Calculated properties

formula; symmetry; case; method; remark; result; measured
NiFe; No. 156; constrained to the RuNi lattice; PBEsol; -; "mean density of states in a window of roughly ±0.2 eV centred on E_F 1.191 states/eV per atom; spin polarization P close to the Fermi level -70.78 %; maximum local spin moment 2.714 μ_B"; unstrained Fe0.5Ni0.5 (alloy, Fm-3m): ordered moment = 2.54 μB (single crystal, for Fe, 300 K, disordered, neutron scattering)
1T-titanium diselenide; -; under biaxial strain of +1% in the (0001) plane; LDA; doubtful: the average over energy may be far from the value at the Fermi level itself, and can even change the other way; mean density of states in a window of roughly ±0.2 eV centred on E_F 0.341 states/eV per atom; -